DFT results

r2SCAN+D3(BJ) gives a (11-20)-oriented Li6NCl3 surface (P-3m1) (7.2 Å slab) an E_vac − E_CBM of 1.51 eV.
HSE06 predicts that CaV2B6 (Immm) has a calculated band gap of 0.00 eV.